According to r2SCAN+rVV10, the reaction [C6H6N]* + RuCpEt(CO)2 → [C6H6N]Ru(C5H5)Et(CO)* + CO (RuCpEt(CO)2 = dicarbonyl(cyclopentadienyl)(ethyl)ruthenium) at a full inhibitor layer of aniline (bound by aniline → C6H6N* + ½ H2; 1.9 per nm²) on bare ruthenium(0001) (cell footprint 1.57 nm²) has a reacting Ru···N separation at the transition state of 2.25 Å and a reacting Ru···C separation at the transition state of 2.63 Å.
At the r2SCAN+rVV10 level, the reaction Ru(tmm)(CO)3 → Ru(tmm)(CO)2* + CO (Ru(tmm)(CO)3 = tricarbonyl(trimethylenemethane)ruthenium) at a full inhibitor layer of butanal (bound by butanal → C4H8O*; 0.9 per nm²) on amorphous Si<sub>3</sub>N<sub>4</sub> surface with 4.3 NH<sub>2</sub> nm⁻² and 4.3 NH nm⁻² (cell footprint 1.16 nm²) (remark: an unconfirmed saddle; one patch of a glass that a learned potential made; the slab has a lower form) shows a reacting Ru···N separation at the transition state of 2.97 Å and a reacting Ru···C separation at the transition state of 2.64 Å.